Computed values

r2SCAN+rVV10//rev-vdW-DF2 gives OH on CH₃C-precovered Ir(111) (5.8 CH₃C/nm²) (lateral cell area: 1.03 nm²) (remark: the same calculation in rev-vdW-DF2 missed its lab check on clean surfaces) a ΔE_form (ref. H₂O(g) and H₂(g)) of 0.11 eV and a ΔΔE_ads vs. clean surface (positive = weaker binding) of 0.02 eV.
optB88-vdW//rev-vdW-DF2 gives atomic H coadsorbed with a pre-existing F adlayer (17.7 atoms nm⁻²) on Si-terminated Mo₃Si(110) (lateral cell area: 1.35 nm²) (remark: the same calculation in rev-vdW-DF2 missed its lab check on clean surfaces; the surface itself rearranges) a formation energy w.r.t. H₂ gas of 0.11 eV and a ΔΔE_ads vs. clean surface (positive = weaker binding) of 0.14 eV.
optB88-vdW//rev-vdW-DF2 predicts that CH₃C adsorbed on Al/Cu-terminated θ-CuAl₂ (101) slab (remark: the same calculation in rev-vdW-DF2 missed its lab check) has a ΔE_form (ref. CH₄(g) and H₂(g)) of 2.38 eV.
optB88-vdW//rev-vdW-DF2 gives C₂H₅ adsorbed on Mo(110) in the presence of 1.7 preadsorbed ethylbenzene molecules per nm² (1.75 nm² cell, PhEt: ethylbenzene) (remark: the same calculation in rev-vdW-DF2 missed its lab check on clean surfaces; the search may have missed a lower arrangement of the layer) a ΔE_form (ref. CH₄(g) and H₂(g)) of 0.62 eV.
HSE06 hybrid DFT predicts that one Si atom replacing C in the vicinity of the Al₂O₃/4H-SiC(0001) interface (3.2 Å into the 4H-SiC from interface 2, the C face, (000-1), of 4H-SiC against Al2O3, at a site bonded to 4 Si, Fermi level at the VBM of 4H-SiC, against Si and graphite) (remark: one site in one model; not checked against measurements) has an E_form(q = +2) of 3.26 eV, an E_form(q = +1) of 3.08 eV, an E_form(q = 0) of 3.43 eV, an E_form(q = -1) of 6.37 eV and an E_form(q = -2) of 8.21 eV.
r2SCAN+rVV10//rev-vdW-DF2 gives SiH₃SiHSiH₃ adsorbed on Si-terminated PtSi(011) (axes b < a < c) with 15.8 Si per nm² adsorbed beforehand (lateral cell area: 1.58 nm²) (remark: the same calculation in rev-vdW-DF2 missed its lab check on clean surfaces; the surface itself rearranges; the layer rearranges into a lower form than its reference; the search may have missed a lower arrangement of the layer) a ΔE_form (ref. SiH₄(g) and H₂(g)) of -1.05 eV and a ΔΔE_ads vs. clean surface (positive = weaker binding) of 0.23 eV.
r2SCAN+rVV10//rev-vdW-DF2 predicts that SiH₃SiH₂SiH₂(ads) on Si-terminated t-WSi₂(112) with preadsorbed Si (14.5 nm⁻²) (lateral cell area: 1.24 nm²) (remark: the same calculation in rev-vdW-DF2 missed its lab check on clean surfaces; an adsorbed state may be short-lived; the search may have missed a lower arrangement of the layer) has a ΔE_form (ref. SiH₄(g) and H₂(g)) of -1.20 eV and a ΔΔE_ads vs. clean surface (positive = weaker binding) of -0.10 eV.
HSE06 hybrid DFT predicts that interstitial O near the interface of SiO₂ on the polar faces of 4H-SiC (4.6 Å into the 4H-SiC from interface 1, the Si face, (0001), of 4H-SiC against SiO2, bonded to 1 C + 1 Si at charge 0, bonded to 3 Si at charge -2, Fermi level at the VBM of 4H-SiC, against O2 molecules) (remark: one site in one model; not checked against measurements) has an E_form(q = 0) of 0.44 eV and an E_form(q = -2) of 6.27 eV.
optB88-vdW//rev-vdW-DF2 gives CH3CH(CH2)CH3 adsorbed on Al/Cu-terminated η2-CuAl(001) (axes b < c < a) (remark: the same calculation in rev-vdW-DF2 missed its lab check) a ΔE_form (ref. CH₄(g) and H₂(g)) of 1.58 eV.
r2SCAN+rVV10//rev-vdW-DF2 predicts that H atom adsorbed on the mixed Co/Si-terminated CoSi(100) surface with 15.4 H/nm² preadsorbed (lateral cell area: 1.56 nm²) (remark: the same calculation in rev-vdW-DF2 missed its lab check on clean surfaces; the slab's lower magnetic state isn't used) has a formation energy w.r.t. H₂ gas of -0.18 eV.
optB88-vdW//rev-vdW-DF2 gives CHCHCCHCH adspecies on the Al termination of NiAl(100) (remark: the same calculation in rev-vdW-DF2 missed its lab check) a ΔE_form (ref. CH₄(g) and H₂(g)) of 3.51 eV.
r2SCAN+rVV10//rev-vdW-DF2 predicts that CH₂/Ru(0001) precovered with dmpd at a density of 1.3 nm⁻² (1.59 nm² cell, dmpd: 2,4-dimethylpentadienyl) (remark: the same calculation in rev-vdW-DF2 missed its lab check on clean surfaces) has a ΔE_form (ref. CH₄(g) and H₂(g)) of 0.43 eV.